Crystal, Case, Functional, Remark, Result
low-density amorphous InGaZnO4 (4.75 g/cm³), "O atom (bonded to 1 In and 2 Ga; 3.45 Å from the defect) at an O vacancy (charge +2; the missing O was bonded to 1 In, 1 Ga and 1 Zn; nearest metals In at 2.4 Å, Zn at 2.5 Å, Ga at 3.0 Å, Ga at 3.4 Å and Zn at 3.8 Å)", HSE06 on r2SCAN geometries, such values missed their lab check; a learned potential made the glass; includes a lasting rearrangement of the glass, ¹⁷O C_Q 5.29 MHz
non-crystalline In-Ga oxide of metal composition In:Ga = 1:2, "O atom (bonded to 2 In and 1 Ga; 2.90 Å from the defect) at an O vacancy (charge 0; the missing O was bonded to 4 In; nearest metals In at 1.9 Å, In at 2.1 Å, In at 2.2 Å, Ga at 3.3 Å and In at 3.6 Å)", DFT-r2SCAN, such values missed their lab check; a learned potential made the glass, ¹⁷O C_Q 5.02 MHz; quadrupolar asymmetry 0.30
a-InGaZnO (In:Ga:Zn = 2:3:1), "O atom (bonded to 1 In and 2 Ga; 2.82 Å from the defect) at an O vacancy holding one H (charge -1; as H on metal; the missing O was bonded to 2 In, 1 Ga and 1 Zn; nearest metals In at 1.5 Å, In at 1.8 Å, In at 2.6 Å, In at 2.8 Å and Ga at 3.4 Å)", HSE06 on r2SCAN geometries, "such values missed their lab check; a learned potential made the glass; metals trap two of the electrons, and in HSE06 such forms are almost never as stable as charge +1", ¹⁷O C_Q 5.03 MHz
non-crystalline In-Zn oxide of metal composition In:Zn = 2:1, "O atom (bonded to 3 In and 1 Zn; 3.63 Å from the defect) at interstitial H (charge -1; as a hydroxyl; nearest metals Zn at 2.2 Å, In at 2.6 Å, Zn at 2.9 Å, In at 3.1 Å and In at 3.1 Å)", LAK on r2SCAN geometries, "such values missed their lab check; a learned potential made the glass; the structure isn't a minimum in HSE06; it may ionize in a larger cell; metals trap two of the electrons, and in HSE06 such forms are almost never as stable as charge +1; includes a lasting rearrangement of the glass", ¹⁷O C_Q 0.60 MHz
amorphous In-Ga-Zn oxide (In:Ga:Zn = 5:1:3), "O atom (bonded to 3 In and 1 Zn; 2.94 Å from the defect) at an O vacancy holding two H (charge +2; as one H on metal and a hydroxyl; the missing O was bonded to 2 In and 1 Zn; nearest metals In at 2.0 Å, In at 2.1 Å, Zn at 2.3 Å, In at 3.2 Å and Zn at 3.3 Å)", HSE06 on r2SCAN geometries, such values missed their lab check; a learned potential made the glass, ¹⁷O C_Q 1.91 MHz
non-crystalline In-Ga oxide of metal composition In:Ga = 1:5, "O atom (bonded to 3 Ga; 2.91 Å from the defect) at an O vacancy holding one H (charge +1; as H on metal; the missing O was bonded to 1 In and 2 Ga; nearest metals Ga at 1.8 Å, In at 2.2 Å, Ga at 2.3 Å, Ga at 3.4 Å and Ga at 3.7 Å)", HSE06 on r2SCAN geometries, such values missed their lab check; a learned potential made the glass, ¹⁷O C_Q 6.75 MHz
amorphous In2O3, "O atom (bonded to 3 In; 3.03 Å from the defect) (the lower in coupling of 2 such) at an O vacancy (charge 0; the missing O was bonded to 4 In; nearest metals In at 1.6 Å, In at 1.8 Å, In at 2.2 Å, In at 2.5 Å and In at 3.6 Å)", HSE06 on r2SCAN geometries, such values missed their lab check; a learned potential made the glass, ¹⁷O C_Q 3.68 MHz
amorphous In-Ga-Zn oxide (In:Ga:Zn = 4:2:3), "O atom (bonded to 1 In and 2 Ga; 2.86 Å from the defect) at interstitial H (charge -1; as H on metal; nearest metals In at 1.9 Å, In at 1.9 Å, Ga at 2.8 Å, Ga at 2.9 Å and In at 3.2 Å)", LAK on r2SCAN geometries, such values missed their lab check; a learned potential made the glass; usually not the lowest form at this charge, ¹⁷O C_Q 5.02 MHz
amorphous In-Ga-Zn oxide (In:Ga:Zn = 5:1:6), "O atom (bonded to 2 In and 1 Zn; to 2 In and 2 Zn without the defect; 2.84 Å from the defect) at interstitial H (charge -1; as H on metal; nearest metals Zn at 1.7 Å, Zn at 1.8 Å, Zn at 2.7 Å, Zn at 3.1 Å and Zn at 3.2 Å)", LAK on r2SCAN geometries, "such values missed their lab check; a learned potential made the glass; usually not the lowest form at this charge; the sign means little, as η is near 1", ¹⁷O C_Q 3.39 MHz
non-crystalline In-Zn oxide of metal composition In:Zn = 1:2, "O atom (bonded to 3 In and 1 Zn; 2.69 Å from the defect) at an O vacancy (charge +2; the missing O was bonded to 3 In and 2 Zn; nearest metals Zn at 2.2 Å, In at 2.4 Å, In at 2.4 Å, Zn at 2.4 Å and In at 2.6 Å)", LAK on r2SCAN geometries, such values missed their lab check; a learned potential made the glass, ¹⁷O C_Q 1.40 MHz
non-crystalline Ga-Zn oxide of metal composition Ga:Zn = 5:1, "O atom (bonded to 3 Ga and 1 Zn at 1.96 to 2.15 Å), sample 1, generated by quenching, no defect introduced", r2SCAN with semicore states, such values missed their lab check; a learned potential made the glass, ¹⁷O C_Q 2.40 MHz
amorphous In-Ga-Zn oxide (In:Ga:Zn = 1:3:2), "O atom (bonded to 1 In and 2 Ga; 2.24 Å from the defect) at an O vacancy (charge +2; the missing O was bonded to 1 In and 3 Ga; nearest metals Ga at 2.2 Å, In at 2.3 Å, Ga at 2.5 Å, Ga at 2.6 Å and Ga at 3.0 Å)", HSE06 on r2SCAN geometries, such values missed their lab check; a learned potential made the glass, ¹⁷O C_Q 6.15 MHz
amorphous Ga2O3 (a-Ga2O3), "O atom (bonded to 3 Ga at 1.91 to 1.96 Å), sample 4, generated by quenching, no defect introduced", HSE06 on r2SCAN geometries, such values missed their lab check; a learned potential made the glass, ¹⁷O C_Q 5.02 MHz
a-InGaZnO (In:Ga:Zn = 3:1:2), "O atom (bonded to 2 In and 2 Zn; 3.73 Å from the defect) at interstitial H (charge -1; as H on metal; nearest metals In at 1.7 Å, Ga at 1.9 Å, Zn at 2.9 Å, Ga at 3.0 Å and Ga at 3.2 Å)", HSE06 on r2SCAN geometries, "such values missed their lab check; a learned potential made the glass; usually not the lowest form at this charge; the sign means little, as η is near 1", ¹⁷O C_Q -1.98 MHz
non-crystalline In-Zn oxide of metal composition In:Zn = 1:3, "O atom (bonded to 4 Zn; 3.06 Å from the defect) at an O vacancy (charge +2; the missing O was bonded to 2 In and 1 Zn; nearest metals In at 2.3 Å, Zn at 2.3 Å, In at 2.7 Å, Zn at 2.8 Å and Zn at 2.9 Å)", HSE06 on r2SCAN geometries, such values missed their lab check; a learned potential made the glass, ¹⁷O C_Q 1.77 MHz
a-InGaZnO (In:Ga:Zn = 2:1:2), "O atom (bonded to 2 In, 1 Ga and 1 Zn at 1.86 to 2.49 Å), sample 3, generated by quenching, no defect introduced", HSE06 on r2SCAN geometries, such values missed their lab check; a learned potential made the glass, ¹⁷O C_Q 3.16 MHz
amorphous In-Ga-Zn oxide (In:Ga:Zn = 2:1:1), "O atom (bonded to 1 In and 2 Ga at 1.83 to 2.27 Å), defect-free, quenched sample 5", LAK on r2SCAN geometries, such values missed their lab check; a learned potential made the glass, ¹⁷O C_Q 3.83 MHz
a-InGaZnO (In:Ga:Zn = 1:4:1), "O atom (neighbours Ga at 1.83 Å (which has 4 O), Ga at 1.89 Å (4 O), Ga at 1.92 Å (4 O); 2.22 Å from the defect) at an O vacancy (charge +2; the missing O was bonded to 3 Ga; nearest metals Ga at 2.0 Å, Ga at 2.1 Å, Ga at 2.2 Å, Ga at 2.9 Å and Ga at 3.5 Å)", DFT-r2SCAN, such values missed their lab check; a learned potential made the glass; includes a lasting rearrangement of the glass, ¹⁷O C_Q 6.68 MHz; quadrupolar asymmetry 0.23
amorphous In-Ga-Zn oxide (In:Ga:Zn = 10:1:1), "O atom (bonded to 4 In; 3.68 Å from the defect) at an O vacancy holding one H (charge +1; as H on metal; the missing O was bonded to 4 In; nearest metals In at 2.2 Å, In at 2.2 Å, In at 2.3 Å, In at 2.3 Å and In at 3.4 Å)", DFT-r2SCAN, such values missed their lab check; a learned potential made the glass, ¹⁷O C_Q 2.74 MHz; quadrupolar asymmetry 0.35
a-InGaZnO (In:Ga:Zn = 3:1:1), "O atom (bonded to 4 In at 2.12 to 2.35 Å), sample 2, generated by quenching, no defect introduced", HSE06 on r2SCAN geometries, such values missed their lab check; a learned potential made the glass, ¹⁷O C_Q 1.44 MHz
amorphous In-Ga-Zn oxide (In:Ga:Zn = 1:2:1), "O atom (bonded to 1 In and 2 Ga; 3.79 Å from the defect) at an O vacancy (charge +2; the missing O was bonded to 3 Ga; nearest metals Ga at 2.5 Å, Ga at 2.7 Å, Ga at 3.3 Å, Zn at 3.3 Å and Zn at 3.4 Å)", DFT-r2SCAN, "such values missed their lab check; a learned potential made the glass; includes a lasting rearrangement of the glass; the sign means little, as η is near 1", ¹⁷O C_Q 5.30 MHz; quadrupolar asymmetry 0.97
amorphous In-Zn oxide (In:Zn = 1:5), "O atom (bonded to 1 In and 3 Zn; 3.43 Å from the defect) at interstitial H (charge +1; as a hydroxyl; nearest metals Zn at 2.5 Å, Zn at 2.5 Å, Zn at 2.5 Å, Zn at 2.6 Å and Zn at 2.7 Å)", HSE06 on r2SCAN geometries, "such values missed their lab check; a learned potential made the glass; the sign means little, as η is near 1", ¹⁷O C_Q 0.96 MHz
amorphous In-Ga-Zn oxide (In:Ga:Zn = 2:2:1), "O atom (bonded to 1 In, 1 Ga and 1 Zn at 1.80 to 2.05 Å), defect-free, quenched sample 3", LAK on r2SCAN geometries, such values missed their lab check; a learned potential made the glass, ¹⁷O C_Q 5.12 MHz